{"compound": "Cu_6 cluster on β-Si3N4(10-10) with 4.5 NH2 and 4.5 NH groups per nm²", "system": "lowest-energy structure lying parallel to the surface", "method": "r²SCAN+rVV10", "remark": "may include a change of the surface itself", "min. d(Cu–Cu), intracluster [Å]": 2.25, "shortest bond length to surface N [Å]": 2.02, "Bader charge transfer from the cluster to the support (positive when the cluster loses electrons) [e]": -0.02, "Σm_Hirshfeld over the cluster atoms (spin only) [Bohr magnetons]": 0.0, "E_adh, frozen free-cluster reference (positive = bound) [eV]": 3.81}
{"compound": "hexagonal MoSi2(10-11) slab with a layer of P adatoms on its Si-terminated surface", "system": "surface cell area 1.07 nm²", "method": "rev-vdW-DF2", "remark": "not checked against measurements; the surface itself rearranges; at best metastable in rev-vdW-DF2; lies above a mixture of thinner and denser layers in rev-vdW-DF2", "E_f per adsorbate at 15.9 nm⁻² (average, referenced to PH3(g) and H2(g)) [eV]": -0.33}
{"compound": "gaseous RuO2F2", "system": "name: difluorodioxoruthenium", "method": "binary-encounter-Bethe (BEB) theory on Hartree-Fock orbitals with an ωB97M-V threshold", "remark": "not checked against measurements; its ionization threshold is unsure; Hartree-Fock's electronic state may differ from DFT's", "total EI cross section (12 eV) [Å²]": 0.0255, "total EI cross section (15 eV) [Å²]": 0.182, "total EI cross section (20 eV) [Å²]": 0.965, "total EI cross section (30 eV) [Å²]": 3.38, "total EI cross section (50 eV) [Å²]": 6.06, "total EI cross section (70 eV) [Å²]": 7.20}
{"compound": "polar o-phase (Pca21) HfO2 (111) film with 8 layers of metal ions and vacuum on both sides", "system": "P ∥ c, 4 × (O → 2 F) per face, 45 Å² cell", "method": "r²SCAN+rVV10", "remark": "not checked against measurements; the k-mesh can miss a band edge", "ionization energy at the positive polar face [eV]": 6.64, "ionization energy (IE) at the face with negative polarization charge [eV]": 9.00, "electron affinity (EA) on the face with positive polarisation charge [eV]": 4.01, "depth of the conduction band minimum below the vacuum level of the negative polar face [eV]": 6.37, "calculated VBM–CBM gap (counting any surface states) [eV]": 2.6}
{"compound": "hydroxylated m-ZrO2(-111) (4.5 bridging OH nm⁻²) after exchange of 1.5 OH nm⁻² for Cl", "system": "reaction OH(surface) + HCl(g) → Cl(surface) + H2O(g), 1.33 nm² surface cell", "method": "r²SCAN+rVV10", "remark": "not checked against measurements", "mean energy change of the reaction on going from zero to this coverage [eV]": -0.62, "coverage-averaged reaction energy, 0.8 nm⁻² → this coverage [eV]": -0.61}
{"compound": "stack of monoclinic HfO2(001) between TaC(001) electrodes", "system": "interface number 2", "method": "PBEsol", "remark": "one small model of the interface; the same calculation in HSE06 failed its lab check", "metal–dielectric conduction band offset (CBO) relative to EF [eV]": 0.52}
{"compound": "a-Al2O3 with an OH site density of 7.2 sites/nm²", "system": "reaction O-H* + Mo(MeCp)(CO)2(NO) → O-Mo(CO)2(NO)* + MeCpH (Mo(MeCp)(CO)2(NO) = dicarbonyl(methylcyclopentadienyl)(nitrosyl)molybdenum) at a full inhibitor layer of bis(dimethylamino)dimethylsilane (bound by SiMe2(NMe2)2 + H* → SiC4H12N* + C2H7N; 1.8 per nm²), less one molecule per cell,, 1.11 nm² surface unit cell, gas-phase pressure of 10 Pa", "method": "transition-state theory on ωB97M-V//r²SCAN+rVV10", "remark": "not checked against measurements; one patch of a glass that a learned potential made; the slab has a lower form; with estimated vibrations", "log₁₀ of the net reaction rate per surface site (s⁻¹) at 150 °C, side reactions ignored": -8.8, "log₁₀ of the net reaction rate per surface site (s⁻¹) at 250 °C, side reactions ignored": -7.5, "log₁₀ of the net reaction rate per surface site (s⁻¹) at 350 °C, side reactions ignored": -6.7}
{"compound": "a-SiO2 with an OH site density of 4.1 sites/nm²", "system": "tricarbonyl(1,3-cyclohexadiene)ruthenium adsorbed on a full inhibitor layer of acetic acid (bound by AcOH + OH* → C2H3O2* + H2O; 3.4 per nm²), 1.45 nm² supercell", "method": "ωB97M-V//r²SCAN+rVV10", "remark": "not checked against measurements; one patch of a glass that a learned potential made; the slab has a lower form", "adsorption energy for molecular (undissociated) adsorption, negative if favourable [eV]": -0.80}
{"compound": "an isolated pair of neutral Cr and Xe atoms", "system": "lowest electronic state found, spin-unrestricted", "method": "scalar-relativistic r²SCAN", "⟨S²⟩ value at R = 1.3 Å": 6.02, "⟨S²⟩ value at R = 1.4 Å": 6.02, "⟨S²⟩ value at R = 1.5 Å": 6.02, "⟨S²⟩ value at R = 1.6 Å": 6.03, "⟨S²⟩ value at R = 1.8 Å": 6.12, "⟨S²⟩ value at R = 2 Å": 12.01}
{"compound": "amorphous In-Ga-Zn oxide (In:Ga:Zn = 3:1:1)", "system": "In atom (bonded to 6 O at 2.15 to 2.32 Å), defect-free, quenched sample 3", "method": "r²SCAN with semicore states", "remark": "such values missed their lab check, which had only other elements; a learned potential made the glass", "¹¹⁵In NQCC (C_Q) [MHz]": -158}
{"compound": "gaseous ZnMe(iPr)", "system": "name: isopropyl(methyl)zinc", "method": "ωB97X-D3(BJ)", "q_Hirshfeld(Zn) [e]": 0.48, "q_Hirshfeld(CH₃) [e]": -0.24, "Hirshfeld partial charge of the i-Pr group [e]": -0.24}
{"compound": "amorphous In-Zn oxide (In:Zn = 1:1)", "system": "In atom (bonded to 6 O; to 5 O without the defect; 3.55 Å from the defect) at an O vacancy holding one H (charge +1; as H on metal; the missing O was bonded to 4 In; nearest metals In at 2.1 Å, In at 2.1 Å, In at 2.4 Å, In at 2.5 Å and In at 3.6 Å)", "method": "LAK on r²SCAN geometries", "remark": "such values missed their lab check, which had only other elements; a learned potential made the glass", "¹¹⁵In NQCC (C_Q) [MHz]": 168}
{"compound": "thermal atomic layer deposition of Mo on Mo(110) from Mo(C6H6)2 and CH3OH, with Mo(C6H6)2 dosed first", "system": "doses: 10 Pa for 2 s then 100 Pa for 10 s, with 5 s purges", "method": "a mean-field microkinetic model on RPBE//rev-vdW-DF2 (worse than guessing on published processes)", "remark": "this model missed its lab check; the model has no sink for the precursor's carbon, so any that stays limits growth; saturation is unsure, as dense layers rebuild the surface; no growth of Mo, with solid Mo2C favoured; that may be false, as this functional puts deposition too far uphill", "net Mo GPC at 200 °C [atoms/nm²]": 0.00}
{"compound": "the Zr adatom on Al-terminated D023 Al3Zr(103)", "system": "ideal cut, lowest-energy termination", "method": "RPBE", "remark": "not checked against measurements; its lowest form is Zr on Al's site plus Al adatom; a lower form of the defect may exist; uses lower magnetic states in which it wasn't relaxed; this ideal face wouldn't be stable in equilibrium", "E_form^eff (T = 300 °C, vs. bulk crystal at exact stoichiometry) [eV]": 0.90}
{"compound": "P_Ru in RuAl(100) (Al-terminated, site depth 4.3 Å)", "method": "RPBE on rescaled rev-vdW-DF2 geometries", "remark": "the same calculation in rev-vdW-DF2 missed its lab check on pure metals", "substitution energy E_sub with PH3 gas minus 3/2 H2 as the P reservoir and solid Ru as the Ru reservoir [eV]": 1.20}
{"compound": "oxygen interstitial in a-InGaZnO4", "system": "site relaxing to a peroxide at q = 0, d(O–Zn) = 1.94 Å and d(O–In) = 2.19 Å on the first O, d(O–In) = 2.16, 2.20, 2.30 Å on the second", "method": "HSE06 (relaxed in HSE06)", "remark": "a learned potential made the glass; not checked against measurements, and a related check on crystals missed; one site in one model", "(0/-) level's depth below the conduction band minimum [eV]": 0.47, "(-/2-) level's depth below the conduction band minimum [eV]": 1.02, "(0/2-) level relative to the valence band maximum [eV]": 1.89, "(0/-) level relative to the valence band maximum [eV]": 2.17, "(-/2-) level relative to the valence band maximum [eV]": 1.62}
{"compound": "Ru(0001) (clean surface)", "system": "reaction [C6H17N2Si]* + CoCp(CO)2 → [C6H17N2Si]Co(C5H5)(CO)* + CO (CoCp(CO)2 = dicarbonyl(cyclopentadienyl)cobalt) at a full inhibitor layer of bis(dimethylamino)dimethylsilane (bound by SiMe2(NMe2)2 → SiC6H17N2* + ½ H2; 1.9 per nm²), 1.57 nm² surface unit cell, gas-phase pressure of 10 Pa", "method": "transition-state theory on rev-vdW-DF2//r²SCAN+rVV10", "remark": "not checked against measurements; its electronic state is in doubt; with estimated vibrations", "log₁₀ of the net reaction rate per surface site (s⁻¹) at 150 °C, side reactions ignored": -19.8, "log₁₀ of the net reaction rate per surface site (s⁻¹) at 250 °C, side reactions ignored": -16.3, "log₁₀ of the net reaction rate per surface site (s⁻¹) at 350 °C, side reactions ignored": -13.9}
{"compound": "clean TiN(100)", "system": "N atom (bonded to 2 C and Ta; N-C 1.44 to 1.46 Å, N-Ta 2.05 Å) of intact adsorbed Ta(NMe2)5, surface concentration Γ = 0.86 nm⁻²", "method": "RPBE ΔSCF on r²SCAN+rVV10 geometries", "remark": "its lab check passed, but had no case like this; the hole is probably overscreened in this small cell", "N 1s XPS peak position on a Fermi-referenced binding-energy scale calibrated with one measured line [eV]": 398.62, "N 1s core-level shift with respect to the substrate line [eV]": 1.40}
{"compound": "amorphous Si2N2O (1.7 NH2/nm², 3.4 OH/nm², 3.4 NH/nm²)", "system": "reaction OH* + BuSH → SBu* + H2O (BuSH = butanethiol), 1.18 nm² supercell", "method": "optB88-vdW//r²SCAN+rVV10", "remark": "not checked against measurements; its edge-sharing tetrahedra may be unusually reactive; one patch of a glass that a learned potential made; the slab has a lower form", "reaction energy from the separated reactants to the adsorbed products [eV]": -0.45, "overall reaction energy, separated reactants to separated products [eV]": 0.19, "by-product desorption energy [eV]": 0.64}
{"compound": "SiMe3Cl adsorbed on bare wurtzite ZnO(10-10)", "system": "coverage 0.75 per nm², reacted: split into SiC3H9 (on O) and Cl (on Zn), 1 Si-Cl bond opened", "method": "r²SCAN+rVV10", "remark": "not checked against measurements; other products may be lower", "reactive adsorption energy from the gas (negative if exothermic) [eV]": -2.33}
{"compound": "gaseous InCl(AsH3)", "system": "name: (arsine)chloroindium", "method": "binary-encounter-Bethe (BEB) theory on Hartree-Fock orbitals with an ωB97M-V threshold", "remark": "not checked against measurements", "peak total electron-impact ionisation cross-section [Å²]": 12.8, "electron impact energy at maximum σ_ion [eV]": 63}
{"compound": "gaseous NiCl2(AsH3)", "method": "ωB97M-V//PBE0-D3(BJ)", "spin multiplicity of the ground state": 3}
{"compound": "aqueous conversion of [NbO(OH)3(H2O)2] and C2H8O7P2 into [NbO(C2H6O7P2)(OH)(H2O)2] with elimination of 2 H2O", "system": "ligand, in any protonation state: 1-hydroxyethane-1,1-diphosphonate", "method": "ωB97M-V/SMD//B3LYP-D4 with 12 explicit outer waters", "remark": "not checked against measurements, and ωB97M-V/SMD's mean absolute error on binding constants is 1.8 log units; a species often fell apart among outer waters", "logarithm of the equilibrium constant (log_10 K) at 25 °C": 9.8, "standard Gibbs free energy of reaction at 25 °C [kJ/mol]": -55.7}
{"compound": "the gas-phase reaction TaCl5(NHMe2) → TaCl5 + HNMe2", "method": "a collision-limit estimate on ωB97M(2)//PBE0-D3(BJ)", "remark": "not checked against measurements", "log10 of an upper bound on the high-pressure rate constant in s⁻¹ at 200 °C": 4.0, "log10 of an upper bound on the high-pressure rate constant in s⁻¹ at 300 °C": 6.5, "log10 of an upper bound on the high-pressure rate constant in s⁻¹ at 400 °C": 8.3}